monoclinic HfO2, Cu(i)-N(O) pair, net charge +2, at the O lattice position having 3 Hf atoms 2.04 to 2.14 Å away / DFT (r2SCAN) (remark: such values missed their lab check, which had only other elements; the frozen core may make Hf's shifts 10 to 20% too large) / Hf 4f initial-state CLS (binding-energy scale, perfect-crystal reference) of one atom at a distance of 2.2 Å from the defect centre 0.23 eV / Hf 4f initial-state CLS (binding-energy scale, perfect-crystal reference) of one atom at a distance of 2.4 Å from the defect centre 0.42 eV / Hf 4f initial-state CLS (binding-energy scale, perfect-crystal reference) of one atom at a distance of 2.6 Å from the defect centre 0.23 eV / Hf 4f initial-state CLS (binding-energy scale, perfect-crystal reference) of one atom at a distance of 3.2 Å from the defect centre 0.53 eV / Hf 4f initial-state CLS (binding-energy scale, perfect-crystal reference) of one atom at a distance of 3.7 Å from the defect centre 0.64 eV / Hf 4f initial-state CLS (binding-energy scale, perfect-crystal reference) of one atom at a distance of 4.2 Å from the defect centre 0.54 eV
zircon-type HfSiO4, La(Hf)-F(O) pair, charge state 0 / DFT (r2SCAN) (remark: such values missed their lab check, which had only other elements; the frozen core may make Hf's shifts 10 to 20% too large) / Hf 4f initial-state CLS (binding-energy scale, perfect-crystal reference) of one atom at a distance of 3.0 Å from the defect centre 0.29 eV